DFT results

1. V4SiC2 in Cmcm, dilute Re impurity: r2SCAN enthalpy of solution of Re 0.57 eV, enthalpy of solution of Re at saturation 1.03 eV, change in supercell volume due to one Re atom 1.2 Å³
2. CoNiSi4 in R-3m, dilute Re solute: r2SCAN enthalpy of solution of Re 0.88 eV, enthalpy of solution of Re at saturation 1.73 eV, change in supercell volume due to one Re atom 11.5 Å³
3. Hf3TiN4 in R-3m, dilute Re solute: r2SCAN enthalpy of solution of Re 2.46 eV, enthalpy of solution of Re at saturation 2.49 eV, change in supercell volume due to one Re atom -2.8 Å³
4. rock-salt HfN, dilute Re impurity: r2SCAN enthalpy of solution of Re 3.54 eV, enthalpy of solution of Re at saturation 3.64 eV, change in supercell volume due to one Re atom -2.9 Å³